Calculated properties

CaSn2Sb2 (P-3m1)
functional: r2SCAN
volume: 32 Å³/atom